DFT results

Ta<sub>2</sub>O<sub>5</sub> (tantalum pentoxide) in Pbam, neutral interstitial H (H<sub>i</sub>), 28-atom supercell, O-rich conditions / DFT (r2SCAN) / defect formation energy: 1.27 eV
CdZnSn<sub>2</sub>O<sub>6</sub> in R3, neutral antisite Sn on the Zn sublattice (Sn<sub>Zn</sub>), 40-atom cell, chemical potentials of the pure elements / DFT-PBE (remark: doubtful: it includes the strain energy of another functional's geometry) / defect formation energy: 1.94 eV
LaIrSi<sub>3</sub> in I4mm, neutral Ir-site vacancy (V<sub>Ir</sub>), 25-atom cell, chemical potentials of the pure elements / DFT-PBEsol / defect formation energy: 3.68 eV
PbFCl-type BaFBr, neutral interstitial Br (Br<sub>i</sub>), 24-atom cell, chemical potentials of the pure elements / DFT (LDA) (remark: doubtful: it includes the strain energy of another functional's geometry) / defect formation energy: 1.72 eV
InGa<sub>5</sub>As<sub>2</sub>Sb<sub>4</sub> in P3m1, neutral Ga-site vacancy (V<sub>Ga</sub>) (site 4 of 5), 36-atom cell, chemical potentials of the pure elements / DFT (r2SCAN) (remark: doubtful) / defect formation energy: 2.45 eV
beta-MoGe2 in I4/mmm, neutral C interstitial, 27-atom cell, Ge-rich / SevenNet-l3i5 (machine-learned potential) / defect formation energy: 2.77 eV
CaS (calcium sulfide) in I4/mmm, neutral Ca-site vacancy (V<sub>Ca</sub>), in-plane strain: -1.5% biaxial, plane: (001), cell size: 32 atoms, μ_Ca at the Ca-rich limit / DFT-PBEsol (remark: doubtful: it includes the strain energy of another functional's geometry) / defect formation energy: 7.55 eV
In<sub>2</sub>GaAlP<sub>4</sub> in Pmm2, neutral antisite In on the Ga sublattice (In<sub>Ga</sub>), 32-atom cell, chemical potentials of the pure elements / PBE+D3 (remark: doubtful: it includes the strain energy of another functional's geometry) / defect formation energy: 0.30 eV
Pb<sub>3</sub>SSe<sub>2</sub> in Immm, neutral Se-site vacancy (V<sub>Se</sub>), 30-atom cell, chemical potentials of the pure elements / DFT-PBE / defect formation energy: 2.17 eV
In2AlP3 in P-3m1, neutral P vacancy (next to 3 Al and 3 In), 24-atom cell, from the pure elements / vdW-DF-cx (remark: doubtful: it includes the strain energy of another functional's geometry) / defect formation energy: 0.61 eV
Ga3AsSb2 in P3m1, neutral As vacancy, under +3% of biaxial strain in the (0001) plane ({111} on the underlying cubic axes), 24-atom cell, from the pure elements / DFT (LDA) / defect formation energy: 2.59 eV
LiAlNi<sub>4</sub>Se<sub>8</sub> in I-4m2, neutral Se-site vacancy (V<sub>Se</sub>) (next to 1 Al and 3 Ni), 28-atom cell, chemical potentials of the pure elements / MACE-MPA-0 (machine-learned potential) / defect formation energy: 1.27 eV
alpha-lithium nitride, neutral N-site vacancy (V<sub>N</sub>), 32-atom supercell, N-rich conditions / DFT (LDA) (remark: doubtful: it includes the strain energy of another functional's geometry) / defect formation energy: 3.24 eV
VNbCN in P3m1, neutral interstitial H (H<sub>i</sub>), in-plane strain: -1.5% biaxial, plane: (0001), cell size: 36 atoms, μ<sub>i</sub> = μ<sub>i</sub>(pure element) / DFT (r2SCAN) (remark: doubtful: it includes the strain energy of another functional's geometry) / defect formation energy: 1.27 eV
Ga<sub>3</sub>Al<sub>2</sub>As<sub>2</sub>Sb<sub>3</sub> in Cm, neutral antisite Sb on the As sublattice (Sb<sub>As</sub>), 30-atom cell, chemical potentials of the pure elements / SevenNet-l3i5 (machine-learned potential) / defect formation energy: 0.45 eV
Pd<sub>2</sub>InSb in P4/mmm, neutral Sb-site vacancy (V<sub>Sb</sub>), 32-atom cell, chemical potentials of the pure elements / DFT-PBEsol / defect formation energy: 0.70 eV
CsCl-type ruthenium monosilicide, neutral Ru-site vacancy (V<sub>Ru</sub>), 32-atom supercell, Si-rich conditions / WC (remark: doubtful: it includes the strain energy of another functional's geometry) / defect formation energy: 0.82 eV
W3MoS8 in Pmm2, neutral S vacancy (site 4 of 4), 24-atom cell, from the pure elements / rev-vdW-DF2 (remark: doubtful: it includes the strain energy of another functional's geometry) / defect formation energy: 3.43 eV
Pd<sub>6</sub>Si<sub>2</sub>Ge in P3, neutral Si-site vacancy (V<sub>Si</sub>) (site 2 of 2), 27-atom cell, chemical potentials of the pure elements / DFT-PBEsol / defect formation energy: 2.95 eV
rock-salt aluminum arsenide in Fm-3m, neutral Al-site vacancy (V<sub>Al</sub>), 54-atom supercell, Al-rich conditions / PET-OMAD-S (machine-learned potential) / defect formation energy: 1.53 eV
Mo<sub>3</sub>CrN<sub>4</sub> in P-3m1, neutral interstitial O (O<sub>i</sub>), 32-atom cell, chemical potentials of the pure elements / BLYP (remark: doubtful: it includes the strain energy of another functional's geometry) / defect formation energy: 2.90 eV
L11 NiCu, neutral Ni-site vacancy (V<sub>Ni</sub>), 32-atom supercell, Cu-rich conditions / DFT-PBEsol / defect formation energy: 1.68 eV
RuPdSi<sub>4</sub> in R-3m, neutral Ru-site vacancy (V<sub>Ru</sub>), 24-atom cell, chemical potentials of the pure elements / DFT (r2SCAN) / defect formation energy: 1.75 eV
Al<sub>2</sub>InGaO<sub>6</sub> in P-3m1, neutral interstitial O (O<sub>i</sub>), 30-atom cell, chemical potentials of the pure elements / DFT-PBEsol (remark: doubtful: it includes the strain energy of another functional's geometry) / defect formation energy: 1.65 eV
L12 Pt<sub>3</sub>Cd, neutral interstitial C (C<sub>i</sub>), 32-atom supercell, Pt-rich conditions / DFT-PBEsol / defect formation energy: 0.84 eV
NbW<sub>3</sub>S<sub>7</sub>Se in P3m1, neutral S-site vacancy (V<sub>S</sub>) (site 5 of 7), 36-atom cell, chemical potentials of the pure elements / PET-OMat-S (machine-learned potential) (remark: doubtful: it includes the strain energy of another functional's geometry) / defect formation energy: 3.09 eV
MgCd<sub>2</sub>Zn<sub>3</sub>O<sub>6</sub> in C2, neutral interstitial Cd (Cd<sub>i</sub>), 36-atom cell, chemical potentials of the pure elements / revPBE+D3(BJ) (remark: doubtful: it includes the strain energy of another functional's geometry) / defect formation energy: 2.33 eV
Sb<sub>2</sub>Te<sub>3</sub> (antimony telluride) in Pnma, neutral interstitial Sb (Sb<sub>i</sub>), 40-atom supercell, Sb-rich conditions / DFT (LDA) (remark: doubtful: it includes the strain energy of another functional's geometry) / defect formation energy: 1.59 eV
MnP-type PdSi in Pnma, neutral Pd vacancy, 32-atom cell, Si-rich / DFT-PBEsol / defect formation energy: 0.94 eV
Ga4SbAs3 in P-43m, neutral Ga vacancy, 32-atom cell, from the pure elements / DFT-PBE / defect formation energy: 2.69 eV
RhPtAl2 in P4/mmm, neutral Pt vacancy, under -2.25% of biaxial strain in the (001) plane, 32-atom cell, from the pure elements / PET-OMat-S (machine-learned potential) / defect formation energy: 1.19 eV
Li<sub>2</sub>TaNbO<sub>6</sub> in R3, neutral interstitial H (H<sub>i</sub>), 40-atom cell, chemical potentials of the pure elements / DFT-PBE / defect formation energy: 1.16 eV